Simulation summary

We ran MVS on the (112̄0) surface of Y₂CN₂O₂ (space group P3̄m1) (3.7 Å thick layer) and found that its electron affinity (EA) is 1.1 eV.
We ran r2SCAN+D3(BJ)-ATM+SOC on substitutional Cd on the Mg site in Al₃Pt₄MgCa₂ (space group P4̄m2) (1 in every 4 substituted) and found that its substitutional energy is 0.8 eV.
We ran vdW-DF-cx on a neutral Ge-on-Cu antisite in CaCoCuGe2 (space group I-4m2) (25-atom cell) and found that its density of states N(E) averaged over approximately EF ± 0.4 eV is 0.670 states/eV per atom, its spin polarisation near the Fermi level is -4.11 % and its largest atomic spin magnetic moment is 0.241 μ_B.
We ran PET-OMAD-S+D3(BJ) (machine-learned potential) on NaLiBe2As2 (space group P-3m1) and found that its single-crystal elastic constant C44 is 23.37 GPa, its ν_VRH is 0.194, its longitudinal sound velocity vl (polycrystalline) is 5.486 km s⁻¹, its transverse elastic wave velocity in the polycrystal is 3.379 km s⁻¹ and its Debye temperature (elastic) is 443.7 K.
We ran PBEsol on BaRhCu2 (space group R3m) and found that its volume per atom is 21 Å^3/atom.
We ran PBEsol on substitutional Y on the Ba site in K2NiF4-type SnBa₂O₄ (1 in every 10 substituted) and found that its substitutional energy is 0.4 eV.
When substitutional Nb on the Al site in A15 AlMo₃ (space group Pm3̄n) (12.5% Nb-doped) is calculated with AM05, the density of states N(E) averaged over approximately EF ± 0.4 eV is 0.488 states/eV per atom.
We ran r2SCAN on Ga2Al2NP3 (space group P1) and found that its a is 3.663 Å, its unit-cell parameter b is 6.368 Å and its c-axis length is 6.371 Å.
When Ag₃RhMg₄ (space group P4/mmm) is calculated with PET-MAD-S 1.6 (machine-learned potential), the volume per atom is 17 Å^3/atom.
We ran HSE06 on ScInN2 (space group Pmmm) and found that its theoretical largest energy gap near the Fermi level is 2.293 eV and its theoretical electronic gap between occupied and empty levels is 2.293 eV.
We ran r2SCAN on substitutional In on the Ga site (site 1 of 5) in AlGa₅As₄Sb₂ (space group P3m1) (1 in every 20 substituted) and found that its a is 4.122 Å, its c-axis length is 20.40 Å, its average bond length at the dopant site (4 nearest neighbors) is 2.619 Å and its change in cell volume per atom is 0.950 %.
When the (112̄0) surface of RuV₂ (space group P3̄m1) (8.4 Å thick layer) is calculated with r2SCAN, the theoretical VBM–CBM gap is 0.0 eV.
We ran r2SCAN on ZnCd₃S₄ (space group Pm) and found that its a is 7.064 Å, its unit-cell parameter b is 4.050 Å and its c-axis length is 13.51 Å.
When the (110) surface of InAuMgCa (space group C2/m) (12.4 Å thick layer) is calculated with PBEsol, the theoretical VBM–CBM gap is 0.0 eV.
When Ti4NiGe3 (space group I4/mcm) is calculated with PBEsol, the single-crystal elastic constant C13 is 76.38 GPa, the single-crystal elastic constant C33 is 281.6 GPa, the single-crystal elastic constant C44 is 33.66 GPa, the largest atomic spin magnetic moment is 0.087 μ_B, the ν_VRH is 0.319 and the longitudinal sound velocity vl (polycrystalline) is 5.966 km s⁻¹.
We ran HSEsol on a neutral Sc vacancy in InCd₃ScO₆ (space group R3m) (44-atom supercell) and found that its theoretical largest energy gap near the Fermi level is 1.234 eV, its theoretical electronic gap between occupied and empty levels is 0.066 eV, its net μ_spin per cell is 3 μ_B and its largest atomic spin magnetic moment is 0.319 μ_B.